Calculated properties

formula, symmetry, system, measured, functional, remark, result
tetragonal SrPtGe3 (strontium platinum germanide), "I4mm, tetragonal", -, -, DFT (PBEsol), -, phonon-limited resistivity at 300 K 19.9 μΩ cm
Ir4Sb3AsSe4, R3, -, -, DFT (PBEsol), -, static dielectric constant 23.8
tetragonal Ba4AsTe2I, "I4/mmm, tetragonal", -, -, r2SCAN meta-GGA, -, volume 43.0 Å³ per atom
In2O3, P-421c, -, "In2O3 (Ia-3): electronic permittivity 4.5; In2O3 (cubic, Tl2O3 type, Ia-3): refractive index 2.08 (at 589.3 nm)", r2SCAN meta-GGA, -, mean electronic relative permittivity 4.205; long-wavelength refractive index (mean over directions) 2.051
rhombohedral Sc4Ir3 intermetallic, "R-3m, rhombohedral", -, -, SevenNet-l3i5 (machine-learned potential), without LO-TO splitting, highest zone-center phonon 227 cm⁻¹
LaOsSi3, I4mm, on the lattice of LaFeSi3, -, r2SCAN meta-GGA, -, lowest optical phonon at the zone centre (negative if imaginary) 133.0 cm⁻¹
SrTa2O6, P4/mmm, -, -, SOGGA, without LO-TO splitting, highest zone-center phonon 902 cm⁻¹
trigonal CoCs2S2F, "P-3m1, trigonal", +2.25% uniaxial strain along [0001], -, r2SCAN meta-GGA, -, "energy relative to the unstrained cell 3.206 meV/atom; uniaxial stress, positive in tension 2.073 GPa"
HfIr3, Pm-3m, +0.75% shear strain between [001] and [110], -, r2SCAN meta-GGA, -, lowest optical phonon at the zone centre (negative if imaginary) 130.3 cm⁻¹
ThCr2Si2-type Ni2LaAs2, -, -, -, SCAN, -, density of states within about 0.2 eV of the Fermi level 0.496 states/eV per atom
rhombohedral ordered InP0.25Sb0.75, "R3m, rhombohedral", -3% biaxial strain in the (0001) plane, -, HSE06 hybrid DFT, -, calculated band gap 0.00 eV
tetragonal Sc3Co2Ga intermetallic, "P4/mmm, tetragonal", -3.6% uniaxial strain along [001], -, HSE06 hybrid DFT, doubtful, energy relative to the unstrained cell 9.894 meV/atom
trigonal Zn6SSe4Te, "P3m1, trigonal", -, -, Stillinger-Weber (force field), -, elastic constant C44 27.86 GPa; Poisson's ratio (Hill average) 0.317; longitudinal speed of sound in a polycrystal 4.921 km/s; transverse speed of sound in a polycrystal 2.545 km/s; elastic Debye temperature 296.5 K
HfFeGa5, P4/mmm, -, -, DFT (PBEsol), -, bulk modulus 123 GPa
Na2LiInBr6, R3, -, -, r2SCAN meta-GGA, -, electron effective mass 0.74 electron masses
orthorhombic TaIrRhNi intermetallic, "Pmmm, orthorhombic", on the lattice of HfIrRhNi, -, HSEsol, -, calculated band gap 0.00 eV
orthorhombic ordered Mg0.5Zn0.5S0.75Te0.25, "Amm2, orthorhombic", -2.4% uniaxial strain along [010], -, HSE06 hybrid DFT, -, "calculated smallest direct gap 2.029 eV; energy relative to the unstrained cell 2.976 meV/atom; uniaxial stress, positive in tension -1.697 GPa"
monoclinic Be4S3O, "Cm, monoclinic", -, -, DFT (PBEsol), -, mean distance from O to its 4 nearest neighbours 1.788 Å; mean distance from S to its 4 nearest neighbours 2.075 Å
tetragonal FrCs2ScF6 (francium cesium scandium fluoride), "I4/m, tetragonal", -, -, HSE06 hybrid DFT, -, calculated band gap 8.05 eV
tetragonal CaAgCuSi2 (calcium silver copper silicide), "I-4m2, tetragonal", -, -, HSE06 hybrid DFT, -, density of states within about 0.2 eV of the Fermi level 0.250 states/eV per atom
Al5PAsSb3, Imm2, -, -, MS0, -, calculated band gap 1.43 eV
CsRbK2CdAs2, R3m, -, -, MACE-MPA-0 (machine-learned potential), -, lowest optical phonon at the zone centre (negative if imaginary) 28.77 cm⁻¹
orthorhombic B4P3Sb, "Amm2, orthorhombic", -0.75% uniaxial strain along [001], -, DFT (PBEsol), -, "energy relative to the unstrained cell 0.611 meV/atom; uniaxial stress, positive in tension -1.923 GPa"
BaAuGe2, R-3m, -, -, PET-OMat-S (machine-learned potential), -, shear modulus (Hill average) 23.10 GPa; Young's modulus (Hill average) 59.80 GPa; elastic constant C11 90.74 GPa; elastic constant C12 33.59 GPa; elastic constant C13 31.81 GPa; elastic constant C33 66.05 GPa